First-principles data

Formula	System	Method	Remark	Result
reaction Ta(Cp)* → Ta* + (Cp)* on Si-terminated TaSi2(10-12) precovered with 15.7 Si per nm²	surface cell area 1.53 nm²	RPBE//rev-vdW-DF2	the surface itself rearranges; the layer has a lower arrangement that the search missed; the layer is metastable; DFT didn't follow the whole path	activation barrier from the adsorbed reactant 3.55 eV
hydroxylated α-cristobalite SiO2(101) (single silanols, 4.9 OH/nm²)	band of the bend of OH bonded to Hf and Si (one mode per cell) at the reacting site after the step In-O-H* + HfCl4 → In-O-HfCl3* + HCl (earlier: InMe3 binds at O-H and loses Me as CH4, then H2O replaces the grafted group's Me with OH, releasing CH4 (twice)), cell area 1.6 nm²	r2SCAN+rVV10	such values missed their lab check in r2SCAN+rVV10; the product may have lower forms	harmonic wavenumber 1160 cm-1; harmonic wavenumber with D in place of H 895 cm-1